B1 ThSe(100) on top of cubic CdS(110), fit 2
functional: r²SCAN+rVV10 with HSE06 band edges
remark: this method failed a lab check: a barrier's change between two metals on one substrate
barrier height Φ_Bn: 0.145 eV
barrier height Φ_Bp: 1.96 eV

PdCoO2 on GaAs(001)
functional: r²SCAN with HSE06 band edges
remark: this method failed a lab check: a barrier's change between two contacts on one III–V crystal; this method failed a lab check: a barrier's change between two nitrides or other such compounds on Si or Ge
barrier height Φ_Bn: 0.398 eV
barrier height Φ_Bp: 0.827 eV